- amorphous Al2O3 with 7.2 OH per nm², inhibitor layer of methanethiol (bound by MeSH + OH* → CH3S* + H2O), 1.11 nm² cell, 0.9 molecules per nm²: r²SCAN+rVV10 (remark: one patch of a glass that a learned potential made; the slab has a lower form) highest occupied level of the slab relative to vacuum -5.37 eV, conduction-band edge of the slab with respect to the vacuum level -2.35 eV
- ($\bar{1}$11) surface of hydroxylated monoclinic ZrO$_2$, 4.5 bridging OH groups per nm², following adsorption of 4.5 HF per nm², periodic surface cell, 1.33 nm² in area: r²SCAN+rVV10 (remark: a rebuilt layer, which a real surface needn't reach) valence band maximum of the slab relative to vacuum -7.20 eV, E$_{CBM}$ − E$_{vac}$ of the slab -2.78 eV
- (0001) surface of β-Si$_3$N$_4$ terminated by NH$_2$ (6.0 nm⁻²) and NH (6.0 nm⁻²), etch step (*N)2(*NH)SnF + HF(g) + H2O(g) → (*N)2SnF2···*NH2 + H2O(g) (HF adding across the Sn-N back bond (to *NH), with H2O as the proton's relay; Sn in place of the reacting Si atom), simulation box with 1.50 nm² in-plane area: r²SCAN+rVV10 E$_{HOMO}$ (slab, before reaction, vs. vacuum) -4.54 eV, E$_{LUMO}$ (slab, before reaction, vs. vacuum) -0.92 eV, difference in outward supercell dipole between the transition state and the starting surface (TS minus surface) -0.18 e Å
- otherwise hydrogen-covered (110) surface of silicon, reaction Si3H8(g) → Si3H7* + H* (dissociative adsorption) at two bonded surface atoms (bare Si and bare Si), simulation box cross-sectional area: 1.25 nm2: r²SCAN+rVV10 (remark: its k-points omit Γ, so the gap may be too wide) pre-reaction HOMO level of the slab relative to E$_{vac}$ -5.14 eV, pre-reaction slab LUMO (vs. vacuum) -4.16 eV
- a-SiO$_2$ (4.1 OH/nm²), etch step (*O)2Si(OH)2 + H2O(g) + H2O(g) → (*O)Si(OH)3 + *OH + H2O(g) (H2O breaking the Si-O back bond, with a second H2O as the proton's relay; once the site has reacted with 1 H2O), initial d(Si-O) = 1.61, 1.63, 1.63, 1.63 Å at the reacting Si, 1.63 Å bond broken, cell area 1.45 nm²: r²SCAN+rVV10 (remark: one patch of a glass that a learned potential made; one site of one small amorphous model; the surface is metastable, as it has a lower form) E$_{HOMO}$ (slab, before reaction, vs. vacuum) -8.05 eV, E$_{LUMO}$ (slab, before reaction, vs. vacuum) -1.76 eV, difference in outward supercell dipole between the transition state and the starting surface (TS minus surface) -0.10 e Å
- hydroxylated monoclinic HfO2(-111), with 2.3 terminal OH and 2.3 bridging OH per nm², reaction O-H* + AlCl3 → O-AlCl2* + HCl (first ligand exchange), simulation box cross-sectional area: 1.31 nm2: r²SCAN+rVV10 pre-reaction HOMO level of the slab relative to E$_{vac}$ -7.02 eV, pre-reaction slab LUMO (vs. vacuum) -2.18 eV
- bare bixbyite Y2O3(111), etch step HBr(g) → Br (on 3 Y) + H (on 1 O) (HBr splitting its H-Br bond, starting over Y and O), 1.94 nm² cell: r²SCAN+rVV10 E$_{HOMO}$ (slab, before reaction, vs. vacuum) -5.72 eV, E$_{LUMO}$ (slab, before reaction, vs. vacuum) -2.22 eV, change in outward dipole moment per cell from the initial surface to the adsorbed products -0.11 e Å
- amorphous ZrF$_4$, periodic surface cell, 1.39 nm² in area: r²SCAN+rVV10 (remark: one site of one small amorphous model) valence band maximum of the slab relative to vacuum -10.66 eV, E$_{CBM}$ − E$_{vac}$ of the slab -5.09 eV
- otherwise hydrogen-covered (110) surface of silicon, reaction SiH2CH3* + H* → SiH2* + CH4(g) (elimination from an adsorbed fragment; the group's CH3 leaves with the other site's H) at two bonded surface atoms (Ge-SiH2CH3 and Ge-H), simulation box cross-sectional area: 1.25 nm2: r²SCAN+rVV10 (remark: its k-points omit Γ, so the gap may be too wide) pre-reaction HOMO level of the slab relative to E$_{vac}$ -5.10 eV, pre-reaction slab LUMO (vs. vacuum) -3.06 eV
- amorphous Si$_2$N$_2$O terminated with 1.7 NH$_2$, 3.4 OH and 3.4 NH groups per nm², etch step (*NH)2(*O)Si(OH) + HF(g) + NH3(g) → (*NH)(*O)SiF(OH) + *NH2 + NH3(g) (HF breaking the Si-N back bond, with NH3 as the proton's relay), Si site with initial bond lengths Si-O 1.62, 1.66 Å and Si-N 1.70, 1.73 Å, breaking the 1.73 Å bond, 1.18 nm² cell: r²SCAN+rVV10 (remark: its edge-sharing tetrahedra may be unusually reactive; one patch of a glass that a learned potential made; one site of one small amorphous model; the surface is metastable, as it has a lower form) slab HOMO energy vs. vacuum after reaction, with any gas-phase product removed -5.53 eV, lowest unoccupied energy level of the slab relative to vacuum after the reaction step and removal of any gaseous product -1.14 eV, change in outward dipole moment per cell after the reaction step and removal of any gaseous product, relative to the surface before the step 0.04 e Å
- CuCl(110) surface, periodic surface cell, 1.60 nm² in area: r²SCAN+rVV10 (remark: the whole slab distorted, so it may not be the real surface) valence band maximum of the slab relative to vacuum -5.49 eV, E$_{CBM}$ − E$_{vac}$ of the slab -3.88 eV
- hydroxylated wurtzite ZnO(0001), with 5.6 bridging OH per nm², 1.08 nm² cell: r²SCAN+rVV10 (remark: the polar slab has an unscreened field) highest occupied level of the slab relative to vacuum -4.23 eV, conduction-band edge of the slab with respect to the vacuum level -2.67 eV
- Cl/Ge(111) at a coverage of one Cl on every top-layer Ge atom, etch step (*Ge)3GeCl + HF(g) → (*Ge)2GeClF + *GeH (HF breaking the Ge-Ge back bond), simulation box with 1.25 nm² in-plane area: r²SCAN+rVV10 (remark: its k-points omit Γ, so the gap may be too wide) E$_{HOMO}$ (slab, before reaction, vs. vacuum) -6.27 eV, E$_{LUMO}$ (slab, before reaction, vs. vacuum) -4.91 eV
- H-covered AlN(0001), neutral Ga atom on Al's site, H on three top atoms in four, 1.00 nm² cell: r²SCAN+rVV10 (remark: its k-points omit Γ, so the gap may be too wide) highest occupied level of the slab (with Ga in the third atomic layer, relative to vacuum) -8.15 eV, lowest unoccupied level of the slab (with Ga in the third atomic layer, relative to vacuum) -4.11 eV, highest occupied level of the slab (with Ga in the fifth atomic layer, relative to vacuum) -8.14 eV, lowest unoccupied level of the slab (with Ga in the fifth atomic layer, relative to vacuum) -4.13 eV
- monolayer MoS2, after replacing 1.4 S per nm² by F, 1.40 nm² cell: r²SCAN+rVV10 valence band maximum of the slab relative to vacuum -5.16 eV, E$_{CBM}$ − E$_{vac}$ of the slab -4.55 eV
- In$_2$O$_3$(111) (bixbyite, fluorinated, 3.4 bridging F/nm²), etch step HBr(g) → Br (on 3 In) + H (on 1 O) (HBr splitting its H-Br bond, starting over In and O), simulation box with 1.78 nm² in-plane area: r²SCAN+rVV10 E$_{HOMO}$ (slab, before reaction, vs. vacuum) -7.26 eV, E$_{LUMO}$ (slab, before reaction, vs. vacuum) -5.52 eV, change in outward dipole moment per cell from the initial surface to the adsorbed products 0.03 e Å
- H-covered 4H-SiC(0001), neutral As atom on Si's site, 0.98 nm² cell: r²SCAN+rVV10 (remark: its k-points omit Γ, so the gap may be too wide) highest occupied level of the slab (with As in the top atomic layer, without that site's H, relative to vacuum) -6.22 eV, lowest unoccupied level of the slab (with As in the top atomic layer, without that site's H, relative to vacuum) -3.15 eV